First-principles data

DFT (r2SCAN) predicts that cubic TiMn₂Al (Fm3̄m) (remark: doubtful) has a net spin moment of 0.83 Bohr magnetons per atom.